We ran r²SCAN on the Hf2RuSi2(100) surface (space group P4/mbm) (slab thickness = 12.5 Å) and found that its surface formation energy is 2.44 J/m².

We ran r²SCAN on NaSnF2Cl (space group P2_1/m) and found that its calculated direct gap Eg,dir is 4.069 eV.

We ran PBEsol+DMFT on a sheet of TiS2I2 (space group C2/m) (2 layers) and found that its highest long-lived on-site d-electron moment in the paramagnetic (PM) phase is 0.000 μ_B and its largest instantaneous d-electron local moment is 1.452 μ_B.

We ran r²SCAN on the neutral point defect V_{Ir} in MgSc4Ir2Cu (space group R-3m) (32-atom supercell, elemental reference states) and found that its formation energy is 3.46 eV.

We ran HSE on the point defect Hf_{Sc} (site 3 of 3) in Sc5AlN6 (space group P-3m1) (1 in every 20 substituted) and found that its calculated widest gap in the density of states around EF is 0.855 eV and its calculated ε(lowest unoccupied) − ε(highest occupied) is 0.000 eV.

When the neutral point defect P_{Au} in La2Pd3AuP4 (space group P-4m2) (40-atom simulation cell) is calculated with r2SCAN+SOC, the density of electronic states g(E) within roughly 0.4 eV on either side of the Fermi level is 0.337 states/eV per atom.

We ran PBEsol+SOC on the Fe2PtPd(110) surface (space group P4/mmm) (slab thickness = 3.8 Å) and found that its calculated band gap is 0.00 eV.

We ran PBEsol+DMFT on the point defect P_{N} in MnCN2 (space group R-3m) (1 in every 16 substituted) and found that its highest long-lived on-site d-electron moment in the paramagnetic (PM) phase is 4.785 μ_B and its largest instantaneous d-electron local moment is 4.807 μ_B.